{"formula": "bare NiSi(010), in the setting Pnma, whose b is the shortest axis versus amorphous SiO2 with 4.1 OH per nm²", "case": "initial uptake of bis(cyclopentadienyl)ruthenium with no inhibitor, precursor partial pressure 10 Pa", "xc": "transition-state theory on r²SCAN+rVV10 (no better than guessing on published processes)", "remark": "this method missed its lab check on sticking probabilities; first steps on ideal surfaces, not a film's selectivity; one patch of a glass that a learned potential made; the slab has a lower form; this approach missed its lab check on selectivity; uptake on NiSi(010) may be too high", "log10 of the uptake rate on NiSi(010) over that on SiO2 (150 °C)": 18.2, "log10 of the uptake rate on NiSi(010) over that on SiO2 (250 °C)": 14.6, "log10 of the uptake rate on NiSi(010) over that on SiO2 (350 °C)": 12.2}